Calculated properties

| formula | symmetry | case | functional | remark | result |
|---|---|---|---|---|---|
| β-Si3N4(0001) with 6.0 NH2 and 6.0 NH per nm² | - | etch step (*N)2(*NH)Si(OCH3) + HF(g) + H2O(g) → (*N)2(*NH)SiF + CH3OH(g) + H2O(g) (HF replacing OCH3, with H2O as the proton's relay), 1.50 nm² cell | HSE06-D3(BJ)//r²SCAN+rVV10 | r2SCAN+rVV10 missed its lab check on barriers; a lower path may exist; a proton is already shared or passed in the adsorbed state | activation barrier (from the adsorbed state) 1.92 eV |
| thermal ALD of Al3Ti on Al-terminated Al3Ti(110) using Ti(CH3)Cl3, Al(CH3)3 and H2 in sequence | - | doses: 10 Pa for 2 s then 100 Pa for 10 s then 100 Pa for 10 s, with 5 s purges | a mean-field microkinetic model on RPBE//rev-vdW-DF2 (worse than guessing on published processes) | this model missed its lab check; growth from the precursor alone may be false; the model has no sink for the precursor's carbon, so any that stays limits growth; saturation is unsure, as dense layers rebuild the surface; self-limited growth, off the film's composition, with solid TiC favoured; the precursor alone deposits more if its residues can form a compound | net Al growth per cycle (200 °C) 0.060 atoms/nm²; net Ti growth per cycle (200 °C) 0.73 atoms/nm² |
| monoclinic HfO2(-111) with hydroxyl coverages of 2.3 OH/nm² (terminal) and 2.3 OH/nm² (bridging) | - | reaction O-Hf(OtBu)3* + H2O → O-Hf(OH)(OtBu)2* + tBuOH (co-reactant's ligand exchange; following O-H* + Hf(OtBu)4 → O-Hf(OtBu)3* + tBuOH; the grafted Hf is bonded to two O of the surface), periodic surface cell, 1.31 nm² | r²SCAN+rVV10 | the saddle may be that of another motion | zero-point correction to the activation barrier (from the adsorbed state) -0.01 eV; zero-point correction to the transition-state energy (relative to the separated reactants) 0.11 eV |
| the reaction CHC(O)CHCO* + O* → CC(O)CHCO* + OH* on Rh(100) | - | - | RPBE//rev-vdW-DF2 | not checked against measurements | reaction energy (each species adsorbed separately) -0.29 eV |
| sublimation 1/2 Ti2(dmae)4(C2H4O2)2(s) → TiC10H24N2O4(g) (C2H4O2 has SMILES [O-]CC[O-]) | - | P-1 phase, molecular solid, 1 formula unit in each primitive cell | rev-vdW-DF2 | this method missed its lab check on differences between like compounds; probably too high, as the crystal has no thermal expansion or disorder | sublimation entropy at 298 K and 1 bar 217 J/(mol K) |
| gas-phase protolysis WH2Cp2 + CH3CH(CH3)OH → WH(CH3CH(CH3)O)Cp2 + H2 | - | - | PW6B95-D3(BJ)//ωB97X-D3(BJ) | the same calculation in ωB97M-V missed its lab check on activation energies | activation enthalpy at 298 K (from separated reactants, singlet path) 223.9 kJ/mol |
| Mo(110) (clean surface) | - | surface Mo atom (bonded to 10 Mo, and to N of the adsorbate; 0.2 Å above the adsorbate-free surface's top heavy atom; one of 3 alike) beside intact adsorbed Ta(NtBu)(NEt2)3, adsorbed at a surface density of 0.65 × 10¹⁴ per cm² | r²SCAN+rVV10 | - | shortest bond length Mo-Mo 2.63 Å; longest bond length Mo-Mo 3.25 Å; bond length Mo-N (to the adsorbate) 2.21 Å |
| hydroxylated α-cristobalite SiO2(101) (single silanols, 4.9 OH/nm²) | - | gain peak (mostly the antisymmetric C-H stretch of CH3 bonded to N) in the infrared difference spectrum (after less before, reacting groups only, field normal to the surface, 20 cm-1 line width) of the step O-Mo(NMe2)3* → O-MoH(NMe2)2* + MeN=CH2 (earlier: Mo(NMe2)4 binds at O-H and loses NMe2 as HNMe2), supercell cross-section 1.6 nm² | r²SCAN+rVV10 | not checked against measurements; the product may have lower forms | infrared intensity gained (per cell, as that of one line of the same height) 9.6 km/mol |
| the reaction Al(acac)* → Al* + acac* on Co(0001) | - | acac: acetylacetonate | harmonic transition-state theory on rev-vdW-DF2 | this method missed its lab check on barriers; DFT didn't follow the whole path | log10 of the forward rate constant in s⁻¹ (200 °C) -3.8; log10 of the forward rate constant in s⁻¹ (300 °C) -1.2; log10 of the forward rate constant in s⁻¹ (400 °C) 0.6; log10 of the backward rate constant in s⁻¹ (300 °C, per site at unit coverages) 11.1 |
| one adsorbed iridium atom at a step with a triangular microfacet (B type) on the (111) surface of silver | - | - | r²SCAN+rVV10 | this method missed its lab check on metal adatoms; functionals disagree on its spin; one such structure, met by chance | adsorption energy from the free atom, once it has entered or rearranged the surface -5.565 eV |
| cubic Al4Sb3As | P-43m, No. 215 | O dopant on a Sb site (OSb), ordered phase of the alloy | DD-RSH-CAM | spin-orbit coupling matters here, and is left out; this method missed its lab check | transition level above valence band (+1/-1) 0.60 eV; transition level below conduction band (+1/-1) 0.87 eV |
| a free-standing (100) film of 6 cation layers cut from polar orthorhombic (Pca21) HfO2 | - | polar axis c, 1×2 cell, bare, doped with 2 Nd for Hf and 1 O vacancy per 51 Å² cell, dopants in the second cation layer | r²SCAN+rVV10 | this method missed its lab check; the doped film is only metastable; the doped film is only metastable with the dopants in the middle; includes a rearrangement of a face with the dopants in the middle | segregation energy from the film's middle (negative if favorable) -0.243 eV per Nd |
| cubic GaAl3P4 | P-43m, No. 215 | Gd dopant on an Al site (GdAl), ordered phase of the alloy | hybrid DFT (HSE06) | - | distance from the Gd atom to its nearest neighbour, P (charge 0) 2.67 Å; displacement of the Gd atom from the lattice site (charge 0) 0.03 Å |
| substitutional Cl on the O site in amorphous In-Ga-O (In:Ga = 1:5) | - | O site originally coordinated by three Ga atoms at 1.84, 1.84 and 1.92 Å | DFT (r2SCAN) | a learned potential made the glass; not checked against measurements; one site in one model; includes a lasting rearrangement of the glass | Fermi level, counted upwards from the conduction band minimum, at which the ion takes two electrons and parts into a neutral O vacancy and a distant ion (charge +1) 0.57 eV |
| a-InGaZnO (In:Ga:Zn = 2:3:1) | - | O atom (bonded to 2 In and 1 Ga; to 2 In and 2 Ga without the defect; 3.92 Å from the defect) at interstitial H (charge -1; as a hydroxyl; nearest metals Ga at 2.4 Å, Ga at 2.5 Å, In at 2.6 Å, Ga at 2.7 Å and In at 2.9 Å) | DFT (r2SCAN) | not checked against measurements; a learned potential made the glass; it may ionize in a larger cell; metals trap two of the electrons, and in HSE06 such forms are almost never as stable as charge +1; without the cell's charged background, about 0.2 eV higher per unit of positive charge; with the core hole its sign may differ | initial-state O 1s binding-energy shift (relative to its element's mean in the defect-free film) 0.03 eV; initial-state O 1s binding-energy shift (relative to the same atom without the defect) -0.21 eV |
| gaseous WMe3 | - | name: trimethyltungsten | binary-encounter-Bethe (BEB) theory on G0W0 levels//ωB97X-D3(BJ) | not checked against measurements | peak total electron-impact ionization cross section 17.4 Å²; electron energy at the peak of the ionization cross section 66 eV |
| bare Ru(0001) | - | band of the C-O stretch of O bonded to C and Ru (the higher in wavenumber of 2 such; one mode per cell) at the reacting site after the step W(CO)6 → W(CO)5* + CO*, 1.0 nm² cell | r²SCAN+rVV10 | not checked against measurements; the product may have lower forms | infrared intensity (per cell, field normal to the surface) 1.6 km/mol |
| the first transition state in the aqueous cleavage of the Si-H bond of Si(SiH3)3-H (a cluster model of silicon) by HF | - | 2 further explicit waters, etchant at 1 mol/L, associative path; at this point: Si-F forms and 2 H transfers | B3LYP-D4/C-PCM | - | Si-H distance (bond to the leaving group) 1.501 Å; magnitude of the imaginary frequency 82 cm-1; Si-F distance (forming bond) 1.797 Å; angle between the forming bond and the bond to the leaving group 88 degrees |
| (2×1)-reconstructed Si(100) carrying one Cl on every dimer atom | - | etch step (*Ge)2(*SiCl)SiCl + Cl(g) → (*Ge)(*SiCl)SiCl2 + *Ge• (Cl• breaking the Si-Ge back bond, from the Si side; Ge in place of two of the site's Si neighbours), 1.18 nm^2 surface supercell | rev-vdW-DF2//r²SCAN+rVV10 | r2SCAN+rVV10 missed its lab check on barriers; semilocal DFT tends to lower or remove radicals' barriers; the saddle covers only part of the step; the saddle may be that of another motion | activation barrier (from the adsorbed state) 0.02 eV; overall barrier (largest rise from any state to a later one) 0.05 eV |
| the gas-phase protolysis W(OH)2F4 + H2O → W(OH)3F3 + HF | - | - | PW6B95-D3(BJ)//ωB97X-D3(BJ) | the same calculation in ωB97M-V missed its lab check on activation energies | activation enthalpy at 298 K (from separated reactants, singlet path) 52.7 kJ/mol |
| antiferroelectric PbZrO3 | - | Ta dopant on a Zr site (TaZr), best-case growth conditions for incorporation, μ_Ta = -5.25 eV and μ_Zr = -6.26 eV with the elemental standard states as zero | r²SCAN with HSE06 band edges | not checked against measurements | formation energy with Fermi level at valence band top (charge +1) -2.20 eV; formation energy with Fermi level at valence band top (charge -1) 5.38 eV; formation energy with Fermi level at valence band top (charge -2) 9.20 eV; formation energy with Fermi level in mid gap -0.27 eV |
| monoclinic ZrO2 | P2_1/c, No. 14 | Nb-La pair (NbZr–LaZr), charge +1, spin 1/2, about C1 symmetry, nucleus: Zr with 7 O at 2.03 to 2.32 Å, 2.23 Å from the atom with the most spin | r²SCAN on HSE06 geometries | a lower, rearranged state exists; the isotropic part lacks core polarization; in a test radical the isotropic part was over 25% off the all-electron value | axial ⁹¹Zr hyperfine coupling b (A∥ = a + 2b) -3.42 MHz |
| bare MgO (100) substrate | - | C atom (in C3H9Si; bonded to 3 H and Si; one of 3 alike) of the adsorbed product of the step SiMe3(NMe2) → SiMe3* + NMe2*, adsorbed at a surface density of 0.71 × 10¹⁴ per cm² | r²SCAN ΔSCF on r²SCAN+rVV10 geometries | not checked against measurements; the product may have lower forms | initial-state part of the C 1s shift (relative to C bonded to 3 H and Si in gaseous SiMe3(NMe2)) -0.18 eV |
| rutile GeO2 | P42/mnm | Cr on Ge's site, charge +1, spin 1/2, about D2h symmetry, nucleus: O with 3 Ge at 1.87 to 1.92 Å, 3.34 Å from the atom with the most spin, mean of 4 alike | r²SCAN on HSE06 geometries | in a test radical the isotropic part was over 25% off the all-electron value | isotropic ¹⁷O hyperfine coupling a -0.61 MHz; axial ¹⁷O hyperfine coupling b (A∥ = a + 2b) -0.25 MHz |